Simulation summary

tetragonal Pb2SnTiO6 (P4mm) (uniaxially strained by +2.4% along [110]) was studied in PBE, where its unit-cell edge length a equals 5.727 Å, its c lattice constant equals 4.238 Å, its mass per unit volume equals 8.090 g/cc, its mean nearest-neighbor separation equals 2.069 Å, its shortest Pb–neighbor distance in the first coordination shell equals 2.546 Å and its maximum first-shell bond length around lead equals 2.915 Å.

LiCuBi2S6 (R3) (-1.2% biaxial strain in the (0001) plane) was studied in PBEsol, where its unit-cell edge length a equals 6.443 Å, its c lattice constant equals 17.38 Å, its mass per unit volume equals 5.430 g/cc, its mean nearest-neighbor separation equals 2.429 Å, its shortest S–neighbor distance in the first coordination shell equals 2.355 Å and its maximum first-shell bond length around sulfur equals 2.798 Å.